{"compound": "NbLaBa2O6", "space_group": "C2/m", "system": "Ir at the Nb position (Ir_Nb), 1 out of 4", "method": "optB88-vdW", "remark": "doubtful: differences from other cells or methods may come from unequal k-meshes, smearings or other settings", "largest spin moment on one atom [μB]": 1.069}
{"compound": "AlGaNiO4", "space_group": "Imma", "method": "r²SCAN+rVV10", "remark": "not the ground state", "largest spin moment on one atom [μB]": 1.658}